MgFe2CrO6 (space group Ima2, orthorhombic) by r²SCAN => theoretical band gap Eg 0.28 eV
dolomite (calcium magnesium carbonate), start: r²SCAN by GW (G0W0@r2SCAN) => theoretical band gap Eg 9.08 eV
Ba2InBSe5 (space group Pmc21, orthorhombic) by HSE06 => theoretical band gap Eg 2.25 eV
La2AlO3N (space group Cmcm, orthorhombic) by HSE06 => theoretical band gap Eg 1.82 eV
KHg2Cl3 (space group P4/nmm, tetragonal) by HSE06 => theoretical band gap Eg 1.77 eV
Sr2Bi2Sn3I10 (space group R-3m, rhombohedral) by HSE06 => theoretical band gap Eg 0.45 eV
TlHgAuTe2 (space group Pnma, orthorhombic) by HSE06 => theoretical band gap Eg 0.89 eV
Nb3Mn8Al5 (space group I4/mmm, tetragonal) by r²SCAN => theoretical band gap Eg 0.00 eV
Hf6CoSi3 (space group Immm, orthorhombic) by r²SCAN => theoretical band gap Eg 0.00 eV
Ca3Ni4Si8 (space group I4/mmm, tetragonal) by PBE => theoretical band gap Eg 0.00 eV
TaWN (space group P4/nmm, tetragonal) by r²SCAN => theoretical band gap Eg 0.00 eV
NaAc3SnS7 (space group P63, hexagonal) by r2SCANh => theoretical band gap Eg 3.32 eV